Simulation summary

Ga5Ge (Cmmm), (100) surface, 11.7 Å film by r²SCAN → work function Φ 4.32 eV
B2 CuPd (Pm3̄m, No. 221), Na substituting for Cu, 1/16 substitution by r²SCAN → unit cell dimension a 2.993 Å, doped-site bond distance d_avg, averaged over the 8 nearest neighbours 2.658 Å, relative change in volume per atom 1.297 %
NbNiSi2 (P4/nmm), neutral Si vacancy (4-fold site), 32-atom cell, from the pure elements by r²SCAN (remark: doubtful) → formation energy 3.16 eV
Ga₂AgPd₂Sc (P3̄m1, No. 164) by OFR2 → calculated band gap 0.00 eV